Computed values

monoclinic As2Se3(010) with an orthorhombic CrB(010) overlayer / r²SCAN+rVV10 with HSE06 band edges (remark: this method failed a lab check: a barrier's change between two metals on one substrate) / Schottky barrier to the conduction band: 1.10 eV / Schottky barrier to the valence band: 0.87 eV
MoSi2 on N-terminated diamond(001) / r²SCAN with HSE06 band edges (remark: this method failed its lab check) / Schottky barrier to the conduction band: 3.24 eV / Schottky barrier to the valence band: 2.06 eV
ScSi/Ge(001) contact / r²SCAN with HSE06 band edges / Schottky barrier to the conduction band: 0.38 eV / Schottky barrier to the valence band: 0.27 eV
orthorhombic SrCaSi(001) with a tetragonal TiAlN2(001) [rock salt (100)] overlayer / r²SCAN+rVV10 with HSE06 band edges (remark: this method failed a lab check: a barrier's change between two metals on one substrate) / Schottky barrier to the conduction band: 0.16 eV / Schottky barrier to the valence band: 0.68 eV
1L WSe2–a-Hf0.9Si0.1O2 interface / r²SCAN with hybrid band edges (remark: a learned potential made the glass; this method failed its lab check) / electron tunneling barrier: 1.733 eV / hole tunneling barrier: 2.984 eV
Fm-3m NbN(100) on P4mm BaTiO3(100) / r²SCAN+rVV10 with HSE06 band edges (remark: this method failed a lab check: a barrier's change between two metals on one substrate) / Schottky barrier to the conduction band: 0.05 eV / Schottky barrier to the valence band: 3.23 eV
rhombohedral FeBO3(0001) with a cubic HfRu(111) overlayer / r²SCAN+rVV10 with HSE06 band edges (remark: this method failed a lab check: a barrier's change between two metals on one substrate) / Schottky barrier to the conduction band: 1.00 eV / Schottky barrier to the valence band: 2.73 eV
MoSi2(110)–1L HfS2 interface / r²SCAN+rVV10 with HSE06 band edges (remark: this method failed a lab check: a barrier's change between two contacts, against spectra) / Schottky barrier to the conduction band: 0.282 eV / Schottky barrier to the valence band: 1.771 eV
Li3PO4(110) covered by Cu(111) / r²SCAN+rVV10 with HSE06 band edges / Schottky barrier to the conduction band: 4.59 eV
tetragonal ZnSnAs2(110) with a TiSi2(010) [Fddd] overlayer / r²SCAN+rVV10 with HSE06 band edges (remark: this method failed a lab check: a barrier's change between two metals on one substrate) / Schottky barrier to the conduction band: 0.05 eV / Schottky barrier to the valence band: 0.59 eV
Nb3Sn on AlGaAs2(110) / r²SCAN with HSE06 band edges (remark: this method failed its lab check) / Schottky barrier to the conduction band: 0.85 eV / Schottky barrier to the valence band: 0.89 eV
GaN–a-SiZrO4 interface / r²SCAN with hybrid band edges (remark: a learned potential made the glass; this method failed a lab check: barrier for electrons) / electron tunneling barrier: 2.352 eV